DFT results

We ran PBEsol+DMFT on Fe₂WNb₃ (P4/mmm, #123) and found that its largest lasting moment of a d shell in the paramagnet is 0.710 μB, its largest instantaneous moment of a d shell is 1.871 μB and its mass enhancement of the quasiparticles is 1.806.